Calculations on the (0001) facet of rhombohedral zirconium aluminum carbide (Zr2Al4C5) in R-3m, rhombohedral (outermost layer Al, subsurface C) with r2SCAN meta-GGA yield a work function Φ of 4.26 eV.
With r2SCAN meta-GGA, we obtain for the (10-10) facet of hexagonal chromium rhodium arsenide (CrRhAs) in P-62m, hexagonal (outermost layer CrRhAs, subsurface Rh) a work function Φ of 4.64 eV.
Calculations on cubic Pr-Ni-Cd compound PrNi4Cd (311) in F-43m, cubic (outermost layer Cd, subsurface 3 Ni) with r2SCAN meta-GGA yield a work function Φ of 3.71 eV.
Calculations on half-Heusler TiPtGe (100) in F-43m, cubic (outermost layer Pt, subsurface TiGe) with r2SCAN meta-GGA yield a work function Φ of 4.43 eV.
Calculations on the (001) surface of Cr7Al45 in C2/m (ending in 3 Al over Cr) with r2SCAN meta-GGA yield a work function Φ of 4.52 eV.
Calculations on the (001) surface of BaIr2B2 in I4/mmm (ending in half a plane of Ba over B) with r2SCAN meta-GGA yield a work function Φ of 2.16 eV.
With r2SCAN meta-GGA, we obtain for C14 ErMg2 (0001) (outermost layer 3 Mg, subsurface Er) a work function Φ of 3.85 eV.
With r2SCAN meta-GGA, we obtain for the (021) surface of MnAl4 in Cm (ending in Al over Al and Al) a work function Φ of 4.12 eV.
Calculations on the (101) facet of tetragonal lanthanum magnesium platinum germanide (LaMgPtGe2) in I-4m2, tetragonal (outermost layer half a plane of La, subsurface Mg) with r2SCAN meta-GGA yield a work function Φ of 2.58 eV.
With r2SCAN meta-GGA, we obtain for the (10-10) surface of BaLaPt2Zn2 in P-3m1 (ending in PtZn over BaLa) a work function Φ of 3.59 eV.
Calculations on the (111) surface of IrPdB in Fdd2 (ending in B over Ir) with r2SCAN meta-GGA yield a work function Φ of 5.15 eV.
With r2SCAN meta-GGA, we obtain for the (112) facet of monoclinic zirconium rhodium silicide (Zr3Rh7Si4) in C2/m, monoclinic (outermost layer RhSi2, subsurface Rh) a work function Φ of 4.58 eV.
Calculations on monoclinic FeGe (31-2) (outermost layer FeGe2, subsurface 2 Fe) with r2SCAN meta-GGA yield a work function Φ of 4.58 eV.
With r2SCAN meta-GGA, we obtain for the (111) surface of Ba2CaReO6 in P-1 (ending in Ca over Ba) a work function Φ of 2.47 eV.
With r2SCAN meta-GGA, we obtain for orthorhombic Y3Ir2PdIn2Sn (010) in Amm2, orthorhombic (outermost layer YPdSn, subsurface In) a work function Φ of 3.85 eV.
Calculations on triclinic Rh-Ga compound Rh3Ga5 (001) in P-1, triclinic (outermost layer half a plane of Ga, subsurface RhGa) with r2SCAN meta-GGA yield a work function Φ of 4.58 eV.
Calculations on hexagonal Ho-Ag-Sn compound HoAgSn (0001) in P63mc, hexagonal (outermost layer Ho, subsurface Sn) with r2SCAN meta-GGA yield a work function Φ of 3.12 eV.
Calculations on the (10-1) facet of monoclinic strontium rhodium antimonide (SrRhSb) in P21/c, monoclinic (outermost layer Rh, subsurface SrSb) with r²SCAN+rVV10 yield a work function Φ of 3.36 eV.
Calculations on the (110) surface of CaB4 in P4/mbm (ending in B over 2 B) with r2SCAN meta-GGA yield a work function Φ of 4.51 eV.
Calculations on the (103) surface of Nb3Au2 in I4/mmm (ending in Nb over Au) with r2SCAN meta-GGA yield a work function Φ of 4.07 eV.
Calculations on tetragonal Nb-Mo compound Nb7Mo (001) in P4/mmm, tetragonal (outermost layer Nb, subsurface Nb, Nb and Mo) with r2SCAN meta-GGA yield a work function Φ of 3.53 eV.
Calculations on the (101) facet of tetragonal hafnium nickel silicide (HfNi2Si2) in I4/mmm, tetragonal (outermost layer Hf, subsurface Ni) with r2SCAN meta-GGA yield a work function Φ of 3.45 eV.
With r2SCAN meta-GGA, we obtain for tetragonal BaAlGeF (100) in P4/nmm, tetragonal (outermost layer BaAlGeF, subsurface BaAlGeF) a work function Φ of 3.11 eV.
With r2SCAN meta-GGA, we obtain for the (01-11) facet of trigonal magnesium tantalum oxide (Mg3Ta6O11) in P-3m1, trigonal (outermost layer half a plane of Mg, subsurface Ta) a work function Φ of 1.98 eV.
Calculations on the (100) surface of Al3TiN4 in Pm-3m (ending in AlTiN2 over Al2N2) with r2SCAN meta-GGA yield a work function Φ of 1.78 eV.
Calculations on monoclinic NiTeF2 (100) in P2/c, monoclinic (outermost layer F, subsurface Ni) with r²SCAN+rVV10 yield a work function Φ of 5.28 eV.
Calculations on τ-MnAl (100) (outermost layer Mn, subsurface Al) with r2SCAN meta-GGA yield a work function Φ of 3.90 eV.
Calculations on the (100) surface of Ni3PdSi4 in P21/m (ending in half a plane of Si over Si and Si) with r2SCAN meta-GGA yield a work function Φ of 4.85 eV.
With r2SCAN meta-GGA, we obtain for the (011) facet of orthorhombic dysprosium copper germanide (Dy2CuGe6) in Amm2, orthorhombic (outermost layer Ge, subsurface Dy, Ge and Ge) a work function Φ of 4.05 eV.
Calculations on rhombohedral Sr-Ag-Al compound Sr3Ag2Al7 (0001) in R-3m, rhombohedral (outermost layer Al, subsurface Sr) with r2SCAN meta-GGA yield a work function Φ of 3.26 eV.
With r²SCAN+rVV10, we obtain for the (100) facet of monoclinic tin selenide (Sn3Se4) in C2/m, monoclinic (outermost layer half a plane of Sn, subsurface 2 Se) a work function Φ of 4.61 eV.
With r2SCAN meta-GGA, we obtain for hexagonal Y-Pt-In compound YPt2In (10-10) in P63/mmc, hexagonal (outermost layer 2 In, subsurface YPt2) a work function Φ of 3.98 eV.